Formula  Space group  System  Theory  Computed band gap [eV]  lab value
CaBi2O4  Fd-3m  -  sX-LDA  2.42  -
In3Ga2AlP6  Pm  at 3 GPa  HSE06@PBE  2.08  -
InGaSb₂  P4/mmm  +3% [110] uniaxial strain  r2SCAN  0.00  unstrained Ga0.5In0.5Sb (alloy, F-43m): band gap 0.43 eV
InSbGeTe₄  -  2D sheet  WC  0.35  -
InYAl₂N₄  P3m1  (0001)-plane biaxial strain: -1.5%  M06-2X  5.19  -
Fe₃CoAl₄  P4/mmm  at a pressure of 8 GPa  PBEsol  0.00  -
Fe₇Co₂Al₃  C2/m  -  PBEsol  0.00  -
Cu₂CoS₃  Pmmn  +1% [001] uniaxial strain  HSE06  0.00  -
Li₃LaAs₂  P3̄m1  -  WC  0.47  -
PdHF₆  C2/m  -  r2SCAN  0.00  -
PbHg2Se2Te  P3m1  -  SCAN+rVV10  0.00  -
LiBaOH  P4/nmm  -  HLE16  3.56  -
Al₅As₃Se₃  Pmm2  at a pressure of 1 GPa  HSE06  2.06  -
La₂Y₃LuO₉  P3m1  ε_biax = +1.6% in the (101̄0) plane, all other strains zero  PBEsol  3.86  -
C₆H₄Br₂O₂S  Pc  (001)-plane biaxial strain: -1%  HSE06+D3(BJ)  4.06  -
NaAg₂AlCl₆  Fm3̄m  -  r2SCAN  2.18  -
Y5O7  C2/m  +4.5% uniaxial strain along [010]  MS-PBEl  0.00  -
Au₂AlGaSe₄  I222  -  r2SCAN+D3(BJ)  1.09  -
V3Zn  Pm-3m  spins alternating (111) planes  PBEsol  0.00  -
Cu₆Sn  R3̄m  (101̄0)-plane biaxial strain: +0.75%  HSE06  0.00  -
Sb₂NaTe₄  P3m1  -  rev-vdW-DF2  0.00  -
Mg₂ZrTaN₄  Cmmm  -  PBEsol  0.00  -
NbCu₂  Immm  -  LDA+SOC  0.00  -
Cs2InCl5  P4/mmm  -  HSE06  4.39  -